Calculated properties

CaAgGe2, (010) film, about 8 Å thick (on the ordered crystal's own axes), with Au for the outermost Ag | v2-sregTM | E_vac − EF 4.08 eV